Simulation summary

Q: What does SevenNet-l3i5 (machine-learned potential) give for Pt2Ni5Al7 (P2/m)?
A: The G_VRH is 30.12 GPa, the E_Hill is 85.23 GPa, the VRH Poisson's ratio is 0.415, the longitudinal acoustic velocity (polycrystalline average) is 5.074 km/s, the polycrystalline shear wave velocity is 1.934 km/s and the Debye temperature from elastic wave velocities is 278.9 K.

Task: estimate the PET-OMat-S (machine-learned potential) result for Co4IrPtCu4Al6 (Fmm2).
Answer: G_VRH 54.83 GPa, E_Hill 148.0 GPa, maximum zone-centre vibrational frequency of the computational cell 364.5 cm-1, Co2PtCu2Al3–Co2IrCu2Al3 mixing energy (Pmm2 endmembers as reference) 1.334 meV/atom, VRH Poisson's ratio 0.350 and longitudinal acoustic velocity (polycrystalline average) 5.257 km/s

Q: What does EAM (force field) give for Co3Ni2Cu3 (R3m)?
A: The G_VRH is 67.76 GPa, the E_Hill is 176.7 GPa, the elastic tensor component C11 is 269.2 GPa, the elastic tensor component C12 is 106.1 GPa, the elastic tensor component C13 is 80.16 GPa and the elastic tensor component C33 is 280.1 GPa.

Q: What does MACE-MPA-0 (machine-learned potential) give for WMo2NbC4 (Imm2)?
A: The G_VRH is 152.0 GPa, the E_Hill is 404.1 GPa, the maximum zone-centre vibrational frequency of the computational cell is 590.2 cm-1, the VRH Poisson's ratio is 0.329, the longitudinal acoustic velocity (polycrystalline average) is 7.697 km/s and the polycrystalline shear wave velocity is 3.882 km/s.

Q: What does PET-OMAD-S (machine-learned potential) give for CsPbI2Br (Cmc2_1)?
A: The G_VRH is 6.44 GPa, the E_Hill is 16.83 GPa, the CsPbI3–CsPbBr3 mixing energy (Cmcm endmembers as reference) is 6.703 meV/atom, the VRH Poisson's ratio is 0.307, the longitudinal acoustic velocity (polycrystalline average) is 2.067 km/s and the polycrystalline shear wave velocity is 1.092 km/s.

Task: estimate the EAM (force field) result for Fe8Pt (I4/mmm).
Answer: G_VRH 85.96 GPa, E_Hill 224.8 GPa, elastic tensor component C11 259.3 GPa, elastic tensor component C12 161.4 GPa, elastic tensor component C13 163.8 GPa and elastic tensor component C33 257.6 GPa

Q: What does DFT (r2SCAN) give for SnSi2Ge3 (C222_1)?
A: The G_VRH is 53.13 GPa, the E_Hill is 128.3 GPa, the VRH Poisson's ratio is 0.208, the empirically estimated Vickers hardness is 8.022 GPa, the longitudinal acoustic velocity (polycrystalline average) is 5.577 km/s and the polycrystalline shear wave velocity is 3.387 km/s.

Task: estimate the PET-OMat-S (machine-learned potential) result for Pd3PtZn2 (P4/mmm).
Answer: G_VRH 52.51 GPa, E_Hill 142.0 GPa, elastic tensor component C11 228.2 GPa, elastic tensor component C12 105.5 GPa, elastic tensor component C13 147.2 GPa and elastic tensor component C33 181.0 GPa

Q: What does PET-OMat-S (machine-learned potential) give for MnPt2Sn4 (R-3m)?
A: The G_VRH is 28.31 GPa, the E_Hill is 75.82 GPa, the elastic tensor component C11 is 101.5 GPa, the elastic tensor component C12 is 58.64 GPa, the elastic tensor component C13 is 64.87 GPa and the elastic tensor component C33 is 138.5 GPa.

Q: What does PET-OMat-S (machine-learned potential) give for NaLa2TlSeS3 (Pm)?
A: The G_VRH is 19.34 GPa, the E_Hill is 49.30 GPa, the maximum zone-centre vibrational frequency of the computational cell is 236.0 cm-1, the NaLa2TlSe4–NaLa2TlS4 mixing energy (P2/m endmembers as reference) is 4.007 meV/atom, the VRH Poisson's ratio is 0.274 and the longitudinal acoustic velocity (polycrystalline average) is 3.572 km/s.

Task: estimate the MACE-MPA-0 (machine-learned potential) result for GdAgSi (P-62m).
Answer: G_VRH 49.86 GPa, E_Hill 124.3 GPa, elastic tensor component C11 133.9 GPa, elastic tensor component C12 45.36 GPa, elastic tensor component C13 58.55 GPa and elastic tensor component C33 144.4 GPa

Task: estimate the PET-OMat-S (machine-learned potential) result for Ti6CrMn3Ir2 (Amm2).
Answer: G_VRH 77.45 GPa, E_Hill 203.1 GPa, maximum zone-centre vibrational frequency of the computational cell 336.1 cm-1, Ti6CrMn5–Ti6CrIr5 mixing energy (Cmmm endmembers as reference) -87.72 meV/atom, VRH Poisson's ratio 0.311 and longitudinal acoustic velocity (polycrystalline average) 5.668 km/s

Q: What does PET-OMat-S (machine-learned potential) give for Zn5S2Te3 (I-4m2)?
A: The G_VRH is 25.59 GPa, the E_Hill is 65.78 GPa, the elastic tensor component C11 is 94.10 GPa, the elastic tensor component C12 is 21.69 GPa, the elastic tensor component C13 is 39.37 GPa and the elastic tensor component C33 is 70.11 GPa.

Q: What does PET-OMat-S (machine-learned potential) give for SrCd6ZnAg3 (Amm2)?
A: The G_VRH is 9.35 GPa, the E_Hill is 26.40 GPa, the maximum zone-centre vibrational frequency of the computational cell is 142.7 cm-1, the SrCd6Zn4–SrCd6Ag4 mixing energy (P-6m2 endmembers as reference) is -0.489 meV/atom, the VRH Poisson's ratio is 0.411 and the longitudinal acoustic velocity (polycrystalline average) is 2.865 km/s.

Q: What does PET-MAD-S 1.6 (machine-learned potential) give for Pb3SnTe3S (Cm)?
A: The G_VRH is 11.16 GPa, the E_Hill is 29.31 GPa, the maximum zone-centre vibrational frequency of the computational cell is 193.0 cm-1, the Pb3SnS4–Pb3SnTe4 mixing energy (R-3m endmembers as reference) is 24.48 meV/atom, the VRH Poisson's ratio is 0.313 and the longitudinal acoustic velocity (polycrystalline average) is 2.371 km/s.

Task: estimate the PET-OMat-S (machine-learned potential) result for Ta4Ru5Co (C2/m).
Answer: G_VRH 102.7 GPa, E_Hill 270.8 GPa, maximum zone-centre vibrational frequency of the computational cell 229.8 cm-1, VRH Poisson's ratio 0.318, longitudinal acoustic velocity (polycrystalline average) 5.245 km/s and polycrystalline shear wave velocity 2.708 km/s

Q: What does MACE-MPA-0 (machine-learned potential) give for La6CO5 (C2/m)?
A: The G_VRH is 57.65 GPa, the E_Hill is 149.3 GPa, the VRH Poisson's ratio is 0.295, the longitudinal acoustic velocity (polycrystalline average) is 5.173 km/s, the polycrystalline shear wave velocity is 2.791 km/s and the Debye temperature from elastic wave velocities is 358.6 K.

Q: What does PET-MAD-S 1.6 (machine-learned potential) give for Sn2Si5C6Ge (R3m)?
A: The G_VRH is 106.5 GPa, the E_Hill is 263.0 GPa, the elastic tensor component C11 is 312.3 GPa, the elastic tensor component C12 is 88.62 GPa, the elastic tensor component C13 is 77.17 GPa and the elastic tensor component C33 is 382.6 GPa.

Q: What does DFT (LDA) give for SnS2 (Fd-3m)?
A: The G_VRH is 28.76 GPa, the E_Hill is 70.80 GPa, the elastic tensor component C11 is 71.47 GPa, the elastic tensor component C12 is 30.01 GPa, the elastic tensor component C44 is 35.82 GPa and the VRH Poisson's ratio is 0.231.

Task: estimate the SevenNet-l3i5 (machine-learned potential) result for TiCuNi4 (R3m).
Answer: G_VRH 75.37 GPa, E_Hill 202.9 GPa, maximum zone-centre vibrational frequency of the computational cell 426.0 cm-1, TiCu5–TiNi5 mixing energy (F-43m endmembers as reference) 12.93 meV/atom, VRH Poisson's ratio 0.346 and longitudinal acoustic velocity (polycrystalline average) 6.335 km/s

Q: What does MACE-MPA-0 (machine-learned potential) give for Zn2Sn2GeO8 (C2/m)?
A: The G_VRH is 29.88 GPa, the E_Hill is 76.00 GPa, the VRH Poisson's ratio is 0.272, the longitudinal acoustic velocity (polycrystalline average) is 4.226 km/s, the polycrystalline shear wave velocity is 2.366 km/s and the Debye temperature from elastic wave velocities is 328.4 K.

Task: estimate the PET-OMat-S (machine-learned potential) result for Ge5Se6 (C2/m).
Answer: G_VRH 21.89 GPa, E_Hill 54.88 GPa and VRH Poisson's ratio 0.253

Task: estimate the MACE-MPA-0 (machine-learned potential) result for Mg5Sb (Cmmm).
Answer: G_VRH 12.26 GPa, E_Hill 33.78 GPa, VRH Poisson's ratio 0.377, longitudinal acoustic velocity (polycrystalline average) 4.636 km/s, polycrystalline shear wave velocity 2.058 km/s and Debye temperature from elastic wave velocities 242.3 K

Task: estimate the DFT (r2SCAN) result for Ba4Mg4Si3Ge (Pm).
Answer: G_VRH 22.57 GPa, E_Hill 55.71 GPa, BaMgSi–BaMgGe mixing energy (Pnma endmembers as reference) 0.080 meV/atom, VRH Poisson's ratio 0.234, longitudinal acoustic velocity (polycrystalline average) 4.040 km/s and polycrystalline shear wave velocity 2.381 km/s